Simulation summary

When Ca2CrIO3 (space group P4/nmm) is calculated with r2SCAN+rVV10 (remark: doubtful), the m_e* is 2.43 m_0.
We ran revTPSS on a 2D form of MoS3SeW and found that its m_e* is 0.40 m_0.
When AlF6Na3 (space group I4/mmm) (at 15 GPa) is calculated with HSE06, the m_e* is 0.60 m_0.
We ran r2SCAN on α-B (space group R-3m) (+0.8% biaxial strain in the (11-20) plane) and found that its m_e* is 0.61 m_0. Experimentally, unstrained B (β-rhombohedral, R-3m) has an electron mass of 4.5 m_e.
When GaN5Sc3Y (space group Imm2) is calculated with PBEsol (remark: doubtful), the m_e* is 0.25 m_0.
When Al3InP4S12Se4 (space group P1) is calculated with LDA, the m_e* is 0.92 m_0.
We ran LAK on C2N2SnTe2 (space group P-1) (remark: doubtful) and found that its m_e* is 1.13 m_0.
When O (space group C2/m) (at 1.5 GPa) is calculated with PBEsol+D3(BJ) (remark: doubtful), the m_e* is 1.39 m_0.
We ran HSE12 on rock-salt CaO (space group Fm-3m) (-2.4% biaxial strain in the (110) plane) and found that its m_e* is 0.53 m_0. When unstrained CaO (phase not stated) is measured, the electron mass is 0.5 m_e (700 K, Hall mobility).
When Br2O6Sb4Sr (space group I4/mmm) is calculated with HSE06+D3(BJ), the m_e* is 0.33 m_0.
When AsNa6PS8 (space group Pm) ([001] axis strained uniaxially by +1%) is calculated with PBEsol (remark: doubtful), the m_e* is 1.78 m_0.
When MoO8Ta2 (space group Cmm2) (at 10 GPa) is calculated with r2SCAN (remark: doubtful), the m_e* is 0.59 m_0.
When Li2Na2O2S2Zr (space group C2/m) is calculated with TASK, the m_e* is 1.69 m_0.
When C7H8Cl2O4 (space group C2) (at 8 GPa) is calculated with r2SCAN+D3(BJ)-ATM, the m_e* is 3.77 m_0.
We ran HSE06+D3 on CSe2 (space group P42/mnm) and found that its m_e* is 1.22 m_0.
We ran LAK on ZnAl2O4 spinel (space group Fd-3m) and found that its m_e* is 0.38 m_0.
When HfZr2S3Se3 (space group Cm) (+1.6% biaxial strain in the (001) plane) is calculated with r2SCAN+rVV10 (remark: doubtful), the m_e* is 0.72 m_0.
We ran rVV10 on C2N4O4S3 (space group C2/c) (-1% (001) biaxial strain) and found that its m_e* is 2.74 m_0.
We ran PBEsol on La6MoO12 (space group R-3) (remark: doubtful) and found that its m_e* is 4.88 m_0.
When Al2SSe (space group P21/m) (fixed Ga2SeS cell) is calculated with r2SCAN+D3(BJ) (remark: doubtful), the m_e* is 0.43 m_0.
When AlAs2Ga (space group R3m) is calculated with revTPSS, the m_e* is 0.07 m_0.
When AlGeTaO6 (space group P42nm) is calculated with PBEsol, the m_e* is 0.70 m_0.
We ran r2SCAN on Cs2RbTaS2Se2 (space group Ccc2) and found that its m_e* is 1.04 m_0.
We ran r2SCAN+rVV10 on CH3N3O2S (space group P-1) ([001] axis strained uniaxially by +2%) and found that its m_e* is 5.05 m_0.